Q: What does HISS give for an Os_Si center in 4H-silicon carbide (#186) (cubic-like Si lattice site (k), N↑ − N↓ = 1 at charge +1 and 0 at charge 0 (moments in μB), local-minimum but not lowest-energy structure at charge 0) (remark: this method missed its lab check)?
A: The charge-state transition level (+/0) referenced to the VBM is 1.33 eV and the donor ionization energy (+/0) is 2.35 eV.

Q: What does DD-r2SCAN give for a Hf_i center in monoclinic hafnium oxide (#14) (M_tot = 1 μ_B at q = +1, M_tot = 0 μ_B at q = 0, metastable state at q = +1)?
A: The charge-state transition level (+/0) referenced to the VBM is 5.24 eV and the donor ionization energy (+/0) is 1.34 eV.